We ran WC on AuK₄RbSb₂ [#166] (remark: doubtful: it includes the strain energy of another functional's geometry) and found that its formation energy is -0.46 eV/atom. We ran r2SCAN on Ag₂HgI₄ [#121] and found that its formation energy is -0.47 eV/atom. We ran LDA on ScGe₂TaO₆ [#38] (remark: doubtful: it includes the strain energy of another functional's geometry) and found that its formation energy is -2.61 eV/atom. We ran PET-OMat-S (machine-learned potential) on NiV₃Nb₂ [#166] and found that its formation energy is -0.09 eV/atom. We ran vdW-DF3-opt1 on Mo₄S₇Te [#160] and found that its formation energy is -0.78 eV/atom. We ran HSE06 on Rh3Hg2Sb [P-3m1] and found that its formation energy is -0.23 eV/atom. When AlGa₂Y₂As₅ [#160] is calculated with vdW-DF (remark: doubtful: it includes the strain energy of another functional's geometry), the formation energy is -0.61 eV/atom. When W₄MoTa₃ [#65] is calculated with PET-MAD-S 1.6 (machine-learned potential), the formation energy is -0.07 eV/atom. When CuRu₂Mo [#123] is calculated with HSE06, the formation energy is 0.11 eV/atom. When SrAlSiN3 [P21] is calculated with vdW-DF3-opt1 (remark: doubtful: it includes the strain energy of another functional's geometry), the formation energy is -1.50 eV/atom. We ran PBEsol on La2CoNiSe6 [R-3] and found that its formation energy is -1.07 eV/atom. When BaHSI [P63mc] is calculated with PET-OMAD-S (machine-learned potential), the formation energy is -1.35 eV/atom. We ran rev-vdW-DF2 on LuZrGe4 [Pm] (remark: doubtful: it includes the strain energy of another functional's geometry) and found that its formation energy is -0.63 eV/atom. When SnGaAgSc [#47] is calculated with r2SCAN, the formation energy is -0.38 eV/atom. When WSi [#198] is calculated with HSE06 (remark: doubtful: it includes the strain energy of another functional's geometry), the formation energy is -0.18 eV/atom. When Cu₃Ge [#221] is calculated with HSE06 (remark: doubtful: it includes the strain energy of another functional's geometry), the formation energy is 0.00 eV/atom. When CuNiIrBa [#160] is calculated with BLYP, the formation energy is -0.28 eV/atom. When MgHg2Zn2Te5 [I-4m2] is calculated with r2SCAN, the formation energy is -0.50 eV/atom. We ran WC on SnRh₂Ba [#166] (remark: doubtful: it includes the strain energy of another functional's geometry) and found that its formation energy is -0.43 eV/atom. We ran r2SCAN on La2Y2Pt2O [I4/mmm] and found that its formation energy is -1.71 eV/atom. When TiTaGe [#69] is calculated with vdW-DF-C09 (remark: doubtful: it includes the strain energy of another functional's geometry), the formation energy is -0.48 eV/atom. When CdBeSSe [#160] is calculated with HSE06, the formation energy is -0.69 eV/atom. We ran SevenNet-l3i5 (machine-learned potential) on InGe₂SbSe₅ [#156] (remark: doubtful: it includes the strain energy of another functional's geometry) and found that its formation energy is -0.29 eV/atom. When TiV5C4N2 [C2] is calculated with r2SCAN, the formation energy is -0.89 eV/atom.